Simulation summary

We ran HSE06 on monoclinic Sc<sub>3</sub>NiZn<sub>2</sub> in P2/m and found that its theoretical band gap is 0.00 eV.